Simulation summary

According to r²SCAN+rVV10, Se₅SrY₄ in C2/m has a density of states at the Fermi level of 0.40 per eV per atom. At the r2SCAN meta-GGA level, Mg₅Pt₆Y in P2/m shows a density of states at the Fermi level of 0.24 per eV per atom. According to r2SCAN meta-GGA, ordered Zr₀.₈Ti₀.₂Fe in P4/mmm has a density of states at the Fermi level of 0.87 per eV per atom. According to r2SCAN meta-GGA, AuCaIn in P6₃/mmc has a density of states at the Fermi level of 0.42 per eV per atom.